DFT results

According to HSE06, an In vacancy near the interface of Al2O3 on cation-terminated In0.5Ga0.5As(001) (9.3 Å into the In0.5Ga0.5As from interface 2, the lower cation-terminated (001) face of In0.5Ga0.5As against Al2O3, at a site bonded to 4 As) (remark: one site in one model; a metastable level; this method missed its lab check) has an E_t − E_v (-1/-2), In0.5Ga0.5As of 0.36 eV, an E_c − E(-1/-2), In0.5Ga0.5As of 0.16 eV, a (-1/-2) charge transition level above the VBM of amorphous Al2O3 of 2.23 eV and a trap depth below the conduction band of amorphous Al2O3, -1/-2 transition of 3.21 eV.
At the HISS level, a near-interface V_As in a pseudomorphic In0.5Al0.5As/In0.5Ga0.5As(001) heterostructure (9.5 Å into In0.5Ga0.5As from interface no. 2, site having 2 Ga and 2 In atoms as bonding partners) (remark: one site in one model; one charge is only metastable; not converged with the cell's size; the same calculation in HSE06 missed its lab check) shows an E_t − E_v (+1/-1), In0.5Ga0.5As of 0.97 eV, an E_t − E_v (0/-1), In0.5Ga0.5As of 0.95 eV and an E_t − E_v (-1/-2), In0.5Ga0.5As of 1.41 eV.